Within r²SCAN with semicore states, an O atom (bonded to 3 Ga at 1.91 to 1.95 Å) in amorphous indium gallium oxide with an atomic In:Ga ratio of 1:5 (melt-quench model no. 8, without defects) (remark: such values missed their lab check; a learned potential made the glass) is found to have an electric quadrupole coupling constant C_Q of the O-17 nucleus of 6.06 MHz.